Within r2SCAN+rVV10//rev-vdW-DF2, the adsorbate reaction BF* + H* ⟶ HF* + B* on the (0001) surface of ruthenium (remark: the same calculation in rev-vdW-DF2 missed its lab check) is found to have a reaction barrier referenced to the separately adsorbed reactants of 2.60 eV. Within rev-vdW-DF2, the reaction MoCp2* + H* → Mo(Cp)* + CpH* on Mo(110) (remark: this method missed its lab check; the saddle is only one stage's, and another may be higher; DFT didn't follow the whole path) is found to have a reaction barrier referenced to the separately adsorbed reactants of 1.66 eV. Within rev-vdW-DF2, the elementary step CHCHCHCHCHO* + O* → CHCHCHCHCO* + OH* on Rh(111) (remark: this method missed its lab check; a lower path, on which other bonds change too, may exist) is found to have a reaction barrier referenced to the separately adsorbed reactants of 1.69 eV. Mo(NH2)Cl4* + H* → Mo(NH2)Cl3* + HCl* on the Mo/N-terminated β-Mo2N(001) surface was studied in rev-vdW-DF2 (remark: this method missed its lab check; only an estimate, as no saddle converged), where its reaction barrier referenced to the separately adsorbed reactants equals 1.72 eV. the reaction Cu(iPr-amd)* + H* → Cu* + HiPr-amd* on Cu(111) (HiPr-amd: N,N'-diisopropylacetamidine, iPr-amd: N,N'-diisopropylacetamidinate) was studied in optB88-vdW//rev-vdW-DF2 (remark: the same calculation in rev-vdW-DF2 missed its lab check; the saddle is only one stage's, and another may be higher; DFT didn't follow the whole path), where its reaction barrier referenced to the separately adsorbed reactants equals 0.81 eV. the reaction of the adsorbed tetramethylethylenediamine complex Ni(tmeda)Cl2 with adsorbed AlH(CH3)2 to yield the adsorbates Ni(tmeda)Cl and AlH(CH3)2Cl on NiAl(110) terminated by aluminum and nickel (tmeda: tetramethylethylenediamine) was studied in rev-vdW-DF2 (remark: this method missed its lab check; only an estimate, as no saddle converged; further bonds break past the saddle), where its reaction barrier referenced to the separately adsorbed reactants equals 0.34 eV. the reaction Ir(MeCp)(cod)* + O* → Ir(MeCp)* + cyclo[CH(O)CH2CH2CHCHCH2CH2CH]* on Ir(111) (cod: 1,5-cyclooctadiene) was studied in RPBE//rev-vdW-DF2 (remark: the path may rise further; only an estimate, as no saddle converged), where its reaction barrier referenced to the separately adsorbed reactants equals 2.09 eV. Within r2SCAN+rVV10//rev-vdW-DF2, the reaction HCl* + O* → OH* + Cl* on Mo/Si-terminated tetragonal MoSi2(110) (remark: the same calculation in rev-vdW-DF2 missed its lab check; the saddle has no imaginary mode on a rigid slab) is found to have a reaction barrier referenced to the separately adsorbed reactants of 0.23 eV. Within r2SCAN+rVV10//rev-vdW-DF2, the reaction of adsorbed ZnCl with adsorbed H to form adsorbed Zn and adsorbed HCl on Co(0001) (remark: the same calculation in rev-vdW-DF2 missed its lab check; probably too high; only an estimate, as no saddle converged) is found to have a reaction barrier referenced to the separately adsorbed reactants of 2.05 eV. Within RPBE//rev-vdW-DF2, the surface reaction TiI4(ads) + AlH2(ads) → AlH2I(ads) + TiI3(ads) on Al-terminated Al3Ti(110) is found to have a reaction barrier referenced to the separately adsorbed reactants of 0.33 eV. Within rev-vdW-DF2, the surface reaction RuCl4* + H* → RuCl3* + HCl* on the Ru/Si-terminated (110) surface of CsCl-type RuSi (remark: this method missed its lab check; only an estimate, as no saddle converged) is found to have a reaction barrier referenced to the separately adsorbed reactants of 1.08 eV. the reaction AlH3I* + Cu* → AlH2I* + CuH* on Al-terminated θ-CuAl2(001) was studied in r2SCAN+rVV10//rev-vdW-DF2 (remark: the same calculation in rev-vdW-DF2 missed its lab check; the surface itself rearranges), where its reaction barrier referenced to the separately adsorbed reactants equals 0.47 eV. Within RPBE//rev-vdW-DF2, the reaction H2* + Cl* → HCl* + H* on Al/Ir-terminated IrAl(110) (remark: only an estimate, as no saddle converged) is found to have a reaction barrier referenced to the separately adsorbed reactants of 1.46 eV. Within RPBE//rev-vdW-DF2, Ta(NH)F* + H* → Ta(NH)* + HF* on the N-terminated ε-TaN(10-11) surface (remark: a reactant or product has no intact minimum) is found to have a reaction barrier referenced to the separately adsorbed reactants of 3.67 eV.